Simulation summary

Q: What does r²SCAN+rVV10 give for ZnCa4O5 (R-3m)?
A: The density is 3.99 g/cm³, the energy above competing phases is 48 meV/atom and the cohesive energy is 5.39 eV/atom.

Q: What does DFT (r2SCAN) give for a (010) slab of Ni5Ge3 (C2/c) (non-spin-polarized)?
A: The surface energy is 1.6 J/m².

Q: What does DFT (r2SCAN) give for RuCaNaGe2 (C2/m)?
A: The shear modulus is 33 GPa and the Young's modulus is 82 GPa.

Q: What does HSE06+D3 give for InScS3 (Cmc21)?
A: The calculated band gap is 2.6 eV.

Q: What does DFT (r2SCAN) give for the (10-14) surface of Zr2Mn3Ni (R-3m)?
A: The surface energy is 2.1 J/m².

Q: What does hybrid DFT (HSE06) give for rhombohedral Bi2Se3 (R-3m)?
A: The calculated band gap is 0.9 eV.
As measured, it has a band gap of 0.27 eV (tetradymite, 298 K).

Task: estimate the r²SCAN+rVV10 result for neutral V_Hg in AlHg2AgTe4 (I-42m) (Hg-rich).
Answer: defect formation energy 1.3 eV

Q: What does HSE06+D3 give for Ga4SiSb2Te (I-42m)?
A: The energy of formation is -0.2 eV per atom.

Task: estimate the r²SCAN+rVV10 result for AlCd2CuSe4 (I-42m).
Answer: density 5.31 g/cm³, energy above competing phases 13 meV/atom and cohesive energy 3.38 eV/atom

Q: What does DFT (r2SCAN) give for cubic perovskite SrFeO3 (Pm-3m)?
A: The energy of formation is -2.3 eV per atom.

Q: What does DFT (r2SCAN) give for Au as a dilute alloying solute in V47AuN24 (Cm)?
A: The heat of solution of the dopant is 3.86 eV, the heat of solution of the dopant at saturation is 3.86 eV, the change of volume by one atom of the dopant is 7.1 Å³ and the binding energy of the dopant with a vacancy is 2.38 eV.

Task: estimate the DFT (r2SCAN) result for ordered CaZrSn0.25Ge1.75O7 (P1).
Answer: energy of formation -2.7 eV per atom